Simulation summary

We ran DFT (r2SCAN) on LaAsP$_{4}$ [P2$_{1}$/m] and found that its elastic modulus c$_{11}$ is 82.7 GPa, its elastic modulus c$_{12}$ is 41.2 GPa, its elastic modulus c$_{13}$ is 39.8 GPa, its elastic modulus c$_{22}$ is 140 GPa, its elastic modulus c$_{23}$ is 45.9 GPa and its elastic modulus c$_{33}$ is 112 GPa.